CaIrO3-type MgGeO₃, iron atom occupying a germanium lattice site (FeGe), 1 out of 6 by r²SCAN -> lattice constant a 2.820 Å, b lattice parameter 9.358 Å, lattice parameter c 6.911 Å, average distance from the dopant site to its 6 nearest neighbors 1.936 Å, ΔV_atom/V_atom 0.266 %
Ag₂HgGeSe₄ (100) surface in #121, slab thickness = 11.8 Å by optPBE-vdW (remark: doubtful: it includes the strain energy of another functional's geometry) -> surface energy γ 0.44 J/m²
Cu₃AsS₄ in #215, cobalt atom occupying a copper lattice site (CoCu), 1 out of 12 by LDA -> DOS within ~0.4 eV of EF 0.442 states/eV per atom, spin polarisation near the Fermi level -3.10 %, largest local magnetic moment (spin contribution) 0.908 μ_B
Hf₂TaRh₃Zn₆ in #35 by r²SCAN -> bulk modulus B 140 GPa
Nb₄PdPt₅ in #65 by PBEsol -> DOS within ~0.4 eV of EF 0.639 states/eV per atom, mixing enthalpy with respect to I4/mmm Nb₂Pt₃ and I4/mmm Nb₂Pd₃ 20.29 meV atom⁻¹
Tl₂ReCl₂Br₄ (110) surface in #12, slab thickness = 11.5 Å by PBEsol+SOC (remark: not the ground state) -> magnetic moment per atom 0.33 Bohr magnetons per atom
SrRh6SbAs3 in P-6m2, neutral As-on-Rh antisite (4-fold site), 33-atom cell, from the pure elements by optB88-vdW (remark: doubtful: it includes the strain energy of another functional's geometry) -> ΔEf 2.45 eV
TiNbGe in P4/nmm, Mn substituting for Ti, 1 in 8 by PET-OMat-S (machine-learned potential) -> energy of substitution 0.24 eV
Cd₅Hg₂S₆Se in #44 by sX-LDA -> calculated width of the largest electronic gap close to EF 0.918 eV, calculated electronic gap between occupied and empty levels 0.918 eV
Bi₂OSF₂ in #26, tin atom occupying a bismuth lattice site (SnBi) (7-fold site), 1 out of 8 by RS-DDH -> calculated electronic gap between occupied and empty levels 1.557 eV, total magnetic moment per cell 1 μ_B, largest local magnetic moment (spin contribution) 0.383 μ_B
YNi₃Si₂ in #194, lanthanum atom occupying an yttrium lattice site (LaY), dopant: La, 16.7% by vdW-DF3-opt1 (remark: doubtful: differences from other cells or methods may come from unequal k-meshes, smearings or other settings) -> DOS within ~0.4 eV of EF 0.596 states/eV per atom
In4Hf3O12 in P1 by MACE-MPA-0 (machine-learned potential) -> elastic Debye temperature θD 412.6 K
Al (10-10) surface in #166, slab thickness = 10.7 Å by vdW-DF-cx (remark: doubtful: it includes the strain energy of another functional's geometry) -> surface energy γ 1.20 J/m² [measured: Al (fcc, Fm-3m): mean surface energy 1.169 J/m² (polycrystal, ultrasonic measurement)]
D024 TiPd₃, molybdenum atom occupying a titanium lattice site (MoTi) (site 2 of 2), 1 out of 12 by N12 (remark: doubtful: it includes the strain energy of another functional's geometry) -> energy of substitution 2.89 eV
Co₃PdNi₂ in #123 by LDA -> DOS within ~0.2 eV of EF 1.289 states/eV per atom, spin polarisation near the Fermi level -75.46 %, largest local magnetic moment (spin contribution) 1.689 μ_B
CaPd₄In₂ (100) surface in #136, slab thickness = 11.7 Å by optB88-vdW -> calculated electronic band gap 0.00 eV
SrInAlTe₄, (100) slab, thickness t ≈ 12 Å (ordered-cell indices), Se substitution at the outermost Te sites by HISS -> calculated electronic band gap 2.18 eV
Hf2VC3 in I4/mmm, (001) surface, 13.3 Å film by r²SCAN -> surface energy γ 1.63 J/m²
ordered In₀.₈Al₀.₂As₀.₄Sb₀.₆ (100) surface in #44, slab thickness = 8.9 Å by LDA -> electron affinity χ 4.03 eV
Hf3Pd2CuZn3 in P-62m by r²SCAN -> DOS within ~0.4 eV of EF 0.567 states/eV per atom
Sc₅Ir₄In (110) surface in #123, slab thickness = 6.6 Å by PBEsol -> surface energy γ 1.78 J/m²
Rb₂HgGeSe₄, (001) slab, thickness t ≈ 14 Å (ordered-cell indices), Te substitution at the outermost Se sites by PBEsol (remark: doubtful: the cells may differ in a second way, such as a distortion that only some of them made, so their differences needn't come from the stated change) -> electron affinity χ 3.73 eV
Mg₄Sc₃Ag in #123, titanium atom occupying a scandium lattice site (TiSc) (14-fold site), 1 out of 12 by r²SCAN -> spin polarisation near the Fermi level 6.16 %
perovskite LuGaO3 in Pnma, (001) surface, 10.3 Å film by HSE12s+SOC -> electron affinity χ 2.92 eV